Computed values

At the r²SCAN+rVV10 on rev-vdW-DF2 geometries level, an ordered monolayer of the thiol C8H18S (R-SH → RS* + H*, R = octyl, H* on a surface anion) on bare β-Ga2O3(010) (remark: this kind of calculation missed its lab check) shows a packing density with the lowest energy per molecule (out of 1.46, 2.91 and 4.37) of 1.46 molecules/nm².
According to harmonic transition-state theory on r²SCAN+rVV10//rev-vdW-DF2, the reaction Rh(C2H4)2(acac)* + O* → Rh(CH3C(O)CHC(CH2)O)(C2H4)2* + OH* on Rh(111) precovered with 7.6 O per nm² (1.57 nm² cell, acac: acetylacetonate) (remark: the same calculation in rev-vdW-DF2 missed its lab check on clean surfaces' barriers; the layer has a lower arrangement that the search missed; the layer rearranges into a higher form than its reference, and a lower one may exist; the search may have missed a lower arrangement of the layer; the slab's lower magnetic state isn't used; may be too fast, as any rise to the separated fragments isn't counted) has a log10 of the forward rate constant in s⁻¹ (200 °C, per site at unit coverages) of 3.9, a log10 of the forward rate constant in s⁻¹ (300 °C, per site at unit coverages) of 5.2 and a log10 of the forward rate constant in s⁻¹ (400 °C, per site at unit coverages) of 6.1.
According to r²SCAN on r²SCAN+rVV10 geometries, a surface Pd atom (bonded to H and 9 Pd, and to Si of the adsorbate; 0.1 Å above the adsorbate-free surface's top heavy atom) beside reacted SiH(NMe2)3 (split into C6H18N3Si (on Pd) and H (on Pd)) on Pd(111) (clean surface) (adsorbate coverage of 0.95 per nm²) (remark: other products may be lower) has a Bader charge of Pd (ground state) of -0.32 e and a Bader charge of Pd (with the core hole, counting its charge) of -0.04 e.
According to PBEsol on HSE06 geometries, a Nb atom occupying an Al lattice site in alpha-Al2O3 (space group R-3c) (charge -1, spin 3/2, about C3 symmetry, nucleus: Al with 6 O at 1.87 to 1.98 Å, 2.68 Å from the atom with the most spin) (remark: the isotropic part lacks core polarization) has an isotropic ²⁷Al hyperfine coupling a of -1.41 MHz and an axial ²⁷Al hyperfine coupling b (A∥ = a + 2b) of 1.11 MHz.
According to r²SCAN+rVV10, the etch step (*N)2SiF2 + HF(g) → (*N)SiF3 + *NH (HF breaking the Si-N back bond, with a neighbouring group of the surface as the proton's relay; once the site has reacted with 1 HF) on amorphous Si3N4 surface terminated with 4.3 NH2 and 4.3 NH per nm² (attack on the 1.73 Å bond of the Si with pre-reaction bonds to F (1.59, 1.60 Å) and N (1.72, 1.73 Å), in a cell of 1.16 nm²) (remark: not checked against measurements; one patch of a glass that a learned potential made; one site of one small amorphous model; the surface is metastable, as it has a lower form) has an adsorption energy before reaction (negative if bound) of -0.83 eV and a reaction energy (from the separated reactants to the product, at the best site found) of -1.49 eV.
According to DFT-HSE06, a Mn atom occupying a Ti lattice site in rutile O2Ti (space group P42/mnm) (charge -2, spin 5/2, about D2h symmetry, nucleus: Ti with 6 O at 1.87 to 1.99 Å, 3.56 Å from the atom with the most spin, mean of 4 alike) (remark: not checked against measurements) has a quadrupole coupling eQVzz/h of ⁴⁷Ti of -27.2 MHz and a field-gradient asymmetry η of 0.38.
At the DFT-r2SCAN level, an O atom (bonded to 3 Ga; to 4 Ga without the defect; 2.08 Å from the defect) at an O vacancy (charge 0; the missing O was bonded to 3 Ga; nearest metals Ga at 1.7 Å, Ga at 2.2 Å, Ga at 2.2 Å, Ga at 3.4 Å and Ga at 3.5 Å) in amorphous In-Ga oxide (In:Ga = 1:5) (remark: such values missed their lab check; a learned potential made the glass; includes a lasting rearrangement of the glass) shows a quadrupole coupling C_Q of ¹⁷O of 5.37 MHz and a field-gradient asymmetry η of 0.54.
At the DFT-r2SCAN level, an In atom (bonded to 6 O; 3.11 Å from the defect) at interstitial H (charge -1; as H on metal; nearest metals In at 1.8 Å, In at 2.1 Å, Zn at 3.0 Å, In at 3.1 Å and In at 3.4 Å) in In-Ga-Zn oxide (amorphous, 4:1:1 metal atomic ratio) (remark: such values missed their lab check, which had only other elements; a learned potential made the glass; usually not the lowest form at this charge) shows a quadrupole coupling C_Q of ¹¹⁵In of 196 MHz and a field-gradient asymmetry η of 0.85.
According to HSE06 on r²SCAN geometries, an In atom (neighbours O at 2.09, 2.20, 2.24, 2.27 and 2.31 Å; nearest metal Zn at 2.96 Å; 1.83 Å from the defect) at an O vacancy with one H 2.1 Å away (charge 0; as H on metal; the missing O was bonded to 2 In, 1 Ga and 1 Zn; the metals nearest to the vacant site are In at 1.7 Å, In at 1.8 Å, Ga at 2.5 Å, Zn at 2.6 Å and Zn at 3.2 Å) in In-Ga-Zn oxide (amorphous, 2:1:3 metal atomic ratio) (remark: a learned potential made the glass; this form is never the stable one in HSE06) has a net s spin on the atom (in its PAW sphere) of 0.056 electrons, a net p spin on the atom (in its PAW sphere) of 0.049 electrons and a net d spin on the atom (in its PAW sphere) of 0.017 electrons.
At the r²SCAN with semicore states level, an O atom (bonded to 3 In and 1 Zn at 2.09 to 2.15 Å) in In-Ga-Zn oxide (amorphous, 1:1:2 metal atomic ratio) (quenched sample no. 8, free of defects) (remark: such values missed their lab check; a learned potential made the glass) shows a quadrupole coupling C_Q of ¹⁷O of 2.72 MHz.
At the DFT-HSE06 level, a Pd interstitial defect in stibnite S3Sb2 (remark: a lower state may be missing; a charge may not be stable; a further charge may be stable; this method missed its lab check) shows a highest stable charge of 4 e.
At the r²SCAN+rVV10 level, the reaction Mg-O + NH3 → Mg-NH2 + H-O of one molecule with one Mg-O bond in CaMgSi2O6 glass (at one 2.19 Å bond picked as typical, with the attacked Mg bonded to 6 O, and the leaving O to 1 Si, 2 Mg and 1 Ca at angles of 93°, 113° and 138° to the bond, with the molecule beside it, before it reacts) (remark: a learned potential made the glass; other bonds change too) shows a distance from the attacked Mg to the leaving O of 2.11 Å, a distance from the attacked Mg to the molecule's N of 3.13 Å, a distance from the molecule's N to the transferred H of 1.02 Å and a distance from the leaving O to the transferred H of 4.19 Å.